Simulation summary

| formula | space group | method | result |
|---|---|---|---|
| BaPd2InGa | P4/nmm, tetragonal | r²SCAN | L* value 84; a* coordinate in CIELAB color space -1; CIELAB b* 17; CIELAB chroma C* 17 |
| Y2Co2Ga | Immm, orthorhombic | r²SCAN | number of 4d electrons per yttrium atom in filled states 2.1; Y 4d-band center vs. EF (occupied states) -2.09 eV; number of 3d electrons per cobalt atom in filled states 7.8; Co 3d-band center vs. EF (occupied states) -2.17 eV; number of 4s electrons per gallium atom in filled states 1.2; Ga 4s-band center vs. EF (occupied states) -6.94 eV |
| CaCu2In | Pmma, orthorhombic | r²SCAN | average net Bader charge per Ca atom 1.35 e; average net Bader charge per Cu atom -0.38 e; average net Bader charge per In atom -0.58 e |
| Co6ZnIn5 | Cmmm, orthorhombic | r²SCAN | mean atomic volume 14.8 Å³/atom |
| CsCdPdF5 | Imma | r²SCAN | mean atomic volume 17.9 Å³/atom |
| PuO2(NO3) | Imm2, orthorhombic | r2SCAN+rVV10 | number of 6d electrons per plutonium atom in filled states 1.3; mean energy of the filled plutonium 6d states measured from the valence band edge -4.57 eV; number of 5f electrons per plutonium atom in filled states 5.2; mean energy of the filled plutonium 5f states measured from the valence band edge -1.19 eV; number of 2p electrons per nitrogen atom in filled states 1.8; mean energy of the filled nitrogen 2p states measured from the valence band edge -10.32 eV |
| YFeGe2 | Pnma, orthorhombic | r²SCAN | formation energy per atom -0.50 eV per atom |
| C12H15Cl2NO2S | Cc, monoclinic | r2SCAN+rVV10 shifted to the HSE06 gap | nb(589 nm) 1.72; refractive index approximately perpendicular to (001) at a wavelength of 589 nm 1.73; index of refraction at 6° to the a-axis for a wavelength of 589 nm 1.75 |
| Ti3Ru2Au | P4/mmm, tetragonal | r²SCAN | position of the reflectivity dip 510 nm; R at the reflectance dip 51 % |
| Li2PbTcCl8 | P-1, triclinic | r2SCAN+rVV10 | formation energy per atom -1.47 eV per atom |
| hollandite BaRu6O12 | P4/n, tetragonal | r²SCAN | average QTAIM atomic volume of Ba 24.9 Å³; average QTAIM atomic volume of Ru 11.2 Å³; average QTAIM atomic volume of O 11.4 Å³ |
| InGa3N4 | Cm | r²SCAN | CB effective mass me* at 3° from the a* direction 0.14 m_0; b-axis electron effective mass 0.15 m_0; effective electron mass at 3° to the c direction 0.15 m_0 |
| weberite-type Ag2ZnFeF7 | - | r2SCAN+U | c-axis hole effective mass 23 m_0; a-axis hole effective mass 26 m_0; hole effective mass along b 26 m_0 |
| ordered Hf0.5Ti0.5Si | Pmc21, orthorhombic | r²SCAN | formation energy per atom -0.80 eV per atom |
| NaICl3 | C2/m, monoclinic | r²SCAN | r2SCAN band gap without spin-orbit coupling 1.39 eV |
| Sr2ScO3Cl | P4/nmm, tetragonal | r²SCAN | energy separation between the two highest valence bands 0.00 eV |
| Cs3Sm3NpS8 | R-3m, rhombohedral | r2SCAN+rVV10 | conduction-band density-of-states effective mass 6.3 m_0; effective density of states at the conduction band edge at 300 K 3.9e+20 cm⁻³; E(next same-spin CB) − E(lowest CB) 0.06 eV; effective mass of holes 7.4 m_0; effective hole mass for density of states calculations 5.5 m_0; valence band effective density of states Nv at 300 K 3.2e+20 cm⁻³ |
| CoNi5Pt2 | I4/mmm, tetragonal | r²SCAN | ħω_p (intraband, unscreened) 6.32 eV; smallest eigenvalue of the unscreened plasma frequency tensor 5.72 eV; plasmonic figure of merit −ε′/ε″ at 633 nm 0.82; solar absorptivity of the opaque material 26 %; luminous transmittance of a 10 nm thick film 21 %; spectral extent of optical hyperbolicity 0.00 eV |
| AgZn5Ga2 | I4/mmm | r²SCAN | plasma energy 9.22 eV; RMS Fermi velocity 13.6 ×10⁵ m/s; bulk resistivity × electron mean free path 8.24 ×10⁻¹⁶ Ω m²; minimum plasma frequency 7.89 eV; ωp,max 9.82 eV; best-axis ρλ 7.41 ×10⁻¹⁶ Ω m² |
| CaBiGaB2O7 | Cmm2, orthorhombic | r²SCAN | number of 6s electrons per bismuth atom in filled states 1.9; mean energy of the filled bismuth 6s states measured from the valence band edge -7.96 eV; number of 6p electrons per bismuth atom in filled states 1.3; mean energy of the filled bismuth 6p states measured from the valence band edge -3.82 eV; number of 4s electrons per gallium atom in filled states 0.5; mean energy of the filled gallium 4s states measured from the valence band edge -6.48 eV |
| ScPd5Al4 | P4/mmm, tetragonal | r²SCAN | formation energy per atom -0.89 eV per atom |
| AcGeRuO6 | P-31c, trigonal | r²SCAN | electron effective mass 4.00 m_0 |
| BaAgMgF7 | P21/c, monoclinic | r2SCAN shifted to the HSE06 gap | long-wavelength limit of the optical refractive index n∞ 1.71; ε_inf 2.94; n at 589 nm 1.79; optical anisotropy Δn in the long-wavelength limit 0.043; birefringence (λ = 589 nm) 0.065; Vd 9.5 |
| K2AuPO4 | P21/m, monoclinic | r²SCAN | energy above the convex hull 0.0 meV atom⁻¹; crystal binding energy relative to isolated atoms 4.49 eV per atom; crystallographic density Dx 4.54 g/cm³; formation energy with SOC -2.003 eV per atom |
| FeRh12Pt3 | P4/mmm, tetragonal | r²SCAN | unsigned on-site spin magnetic moment (Fe, w/ SOC) 3.38 Bohr magnetons; spin contribution to the total magnetic moment with SOC 4.59 μB per formula unit |
| Sc3ZrFe8 | R3m, rhombohedral | r²SCAN | formation energy per atom -0.19 eV per atom |
| FeNi2Rh5 | I4/mmm | r²SCAN | number of 3d electrons per iron atom in filled states 6.4; Fe 3d-band center vs. EF (occupied states) -3.50 eV; number of 3d electrons per nickel atom in filled states 8.7; Ni 3d-band center vs. EF (occupied states) -2.17 eV; number of 4d electrons per rhodium atom in filled states 8.3; Rh 4d-band center vs. EF (occupied states) -2.90 eV |
| CaLaMgNbO6 | Cm | r²SCAN | shear modulus G 79.7 GPa; Young's modulus 203 GPa; Poisson's ratio 0.28; crystallographic density Dx 5.29 g/cm³; bulk modulus of elasticity 149 GPa; Ranganathan–Ostoja-Starzewski anisotropy index 0.12 |
| Ti3V3Pt2 | Pmm2, orthorhombic | r²SCAN | formation energy per atom -0.60 eV per atom |
| CsYCrCl6 | C2 | r2SCAN+U+rVV10 shifted to the HSE06 gap | principal index of refraction at λ = 589 nm with vibration direction 43° from c 1.62; nb(589 nm) 1.65; index of refraction at 46° to the a-axis for a wavelength of 589 nm 1.66 |
| TiFeGa2 | P4/mmm | r²SCAN | optical dielectric constant (real part, 633 nm) -0.41; dielectric loss factor ε″ at 633 nm wavelength 18 |
| CaMg7Al5 | Imm2, orthorhombic | r²SCAN | optical dielectric constant (real part, 633 nm) -27; dielectric loss factor ε″ at 633 nm wavelength 22 |